DFT results

Task: estimate the r²SCAN+rVV10 result for Ba2LaGeS5 (Cmc21, no. 36).
Answer: minimum germanium–sulfur bond distance d_min 2.24 Å, minimum lanthanum–sulfur bond distance d_min 2.74 Å and minimum barium–sulfur bond distance d_min 3.15 Å

Task: estimate the r²SCAN result for intermetallic LaPt3Au2 (P6/mmm, no. 191).
Answer: modulus of rigidity (G) 59.3 GPa, Young's modulus of elasticity 159 GPa, lateral contraction ratio ν 0.34, density ρ 15.8 g/cc, K 165 GPa and elastic anisotropy index Aᵁ 0.38

Task: estimate the r²SCAN result for intermetallic W5Rh6Pt (Immm, no. 71).
Answer: σ_abs/V for a small spherical nanoparticle in water at λ = 400–700 nm 8.3 μm²/μm³ and σ_abs/V for a small spherical nanoparticle in water at λ = 700–1350 nm 2.7 μm²/μm³

Q: What does r²SCAN give for intermetallic Ag8Zn2Al (C2/m, no. 12)?
A: The average interband ε₂ between 800 and 2500 nm is 25.

Q: What does r²SCAN give for intermetallic VMo2 (Cmcm, no. 63)?
A: The average partial charge on vanadium by Bader partitioning is 0.65 e and the average partial charge on molybdenum by Bader partitioning is -0.33 e.

Q: What does r²SCAN+rVV10 give for PbIn2NpCl8 (P2/m)?
A: The Js is 0.093 T.

Task: estimate the HSE result for CdZnGe2P4 (I-4).
Answer: calculated bandgap energy 1.85 eV

Task: estimate the r²SCAN result for LuHS (P-6m2, no. 187).
Answer: number of electrons in occupied 5d states per Lu atom 2.1, number of electrons in occupied 4f states per Lu atom 14, occupied Lu 4f band centre relative to the VBM -4.31 eV, number of electrons in occupied 1s states per H atom 1.1, occupied H 1s band centre relative to the VBM -3.90 eV and number of electrons in occupied 3p states per S atom 4.6

Q: What does r²SCAN give for MgPd2Bi (P4/mmm)?
A: The average partial charge on magnesium by Bader partitioning is 1.59 e, the average partial charge on palladium by Bader partitioning is -0.94 e and the average partial charge on bismuth by Bader partitioning is 0.29 e.

Task: estimate the r²SCAN+U result for Ba2Cu(PO4)2 (C2/m, no. 12).
Answer: magnitude of e²qQ/h at the Cu site 46.8 MHz, maximum copper nuclear quadrupole resonance (NQR) frequency 23.4 MHz, principal EFG component Vzz at the P site -1.81 ×10²¹ V/m² and EFG asymmetry parameter η at the P site 0.92

Q: What does r²SCAN+rVV10 give for Ta2PdSe4S2 (C2/m)?
A: The number of electrons in occupied 4d states per Pd atom is 8.9, the centroid of the occupied Pd 4d PDOS (EF = 0) is -3.47 eV, the number of electrons in occupied 5d states per Ta atom is 3.7, the number of electrons in occupied 4p states per Se atom is 4.3, the centroid of the occupied Se 4p PDOS (EF = 0) is -3.33 eV and the number of electrons in occupied 3p states per S atom is 4.4.

Task: estimate the r²SCAN result for Pd3Te (I-4).
Answer: atomic volume 17.4 Å3/atom

Q: What does r²SCAN give for Zr3Sn2 (P4/mbm)?
A: The number of electrons in occupied 4d states per Zr atom is 3.1, the centroid of the occupied Zr 4d PDOS (EF = 0) is -1.49 eV, the number of electrons in occupied 5s states per Sn atom is 1.3, the centroid of the occupied Sn 5s PDOS (EF = 0) is -7.96 eV, the number of electrons in occupied 5p states per Sn atom is 2.9 and the centroid of the occupied Sn 5p PDOS (EF = 0) is -2.77 eV.

Q: What does r²SCAN+rVV10 give for SrY6Te8 (Fm-3m)?
A: The wavelength of the reflectance dip is 710 nm and the reflectance at the local minimum of the reflection spectrum is 9 %.

Q: What does r²SCAN give for the strontium ruthenium boride Sr2Ru3B5 (C2, no. 5)?
A: The reflectance (λ = 450 nm) is 41 %, the reflectance (λ = 550 nm) is 42 %, the reflectance (λ = 633 nm) is 39 % and the reflectance (λ = 650 nm) is 40 %.

Task: estimate the r²SCAN+U shifted to the HSE06 gap result for the magnesium titanium oxide MgTi3O6 (R-3, no. 148).
Answer: refractive index for 589 nm light polarised normal to the c axis 2.55 and refractive index for 589 nm light polarised parallel to the c-axis 1.80

Task: estimate the r²SCAN result for the strontium platinum titanium oxide Sr4PtTi3O12 (P4/m, no. 83).
Answer: atomic volume 12.0 Å3/atom

Task: estimate the r²SCAN result for Mn3GeN (I4/mcm).
Answer: calculated bandgap energy 0.00 eV

Q: What does r²SCAN+rVV10 give for the potassium neptunium plutonium sulfide K4NpPu3S8 (R-3m, no. 166)?
A: The electron DOS effective mass is 14 m₀, the conduction band effective density of states Nc at 300 K is 1.3e+21 cm^-3, the energy offset of the next same-spin conduction band is 0.00 eV, the energy distance to the bottom of the conduction band of opposite spin is 0.88 eV, the hole effective mass mh* is 1.8 m₀ and the mdh* is 1.6 m₀.

Task: estimate the r²SCAN result for the titanium iron germanide Ti6Fe5Ge (Immm, no. 71).
Answer: mean Bader atomic volume of titanium 10.4 Å^3, mean Bader atomic volume of iron 17.0 Å^3 and mean Bader atomic volume of germanium 20.1 Å^3

Q: What does r²SCAN+U+rVV10 give for the rubidium nickel chloride Rb2NiCl5 (I4mm, no. 107)?
A: The heat of formation is -1.48 eV atom⁻¹.

Q: What does r²SCAN give for intermetallic Pr3Cu4Sn4 (Immm, no. 71)?
A: The heat of formation is -0.58 eV atom⁻¹.

Q: What does r²SCAN give for intermetallic Ti4NbCo5 (P4/mmm, no. 123)?
A: The Drude plasma frequency is 3.80 eV, the root mean square (RMS) electron velocity on the Fermi surface is 3.46 ×10⁵ m/s, the ρ0λ product is 13.9 ×10⁻¹⁶ Ω m², the ωp,min is 2.84 eV, the max. plasma freq. is 4.19 eV and the ρλ product along the best axis is 11.6 ×10⁻¹⁶ Ω m².

Task: estimate the r²SCAN result for Ca6Cu2Al (Immm).
Answer: Fermi-level DOS projected onto Ca 3d orbitals (per eV per Ca atom) 0.56, Fermi-level DOS projected onto Cu 3d orbitals (per eV per Cu atom) 0.053 and Fermi-level DOS projected onto Al 3p orbitals (per eV per Al atom) 0.93